DFT results

formula & space group & functional & density of states N(E) averaged over approximately E$_{F}$ ± 0.4 eV [states/eV per atom] \\
\hline
LaY2AlC & P4/mmm & TM & 0.571 \\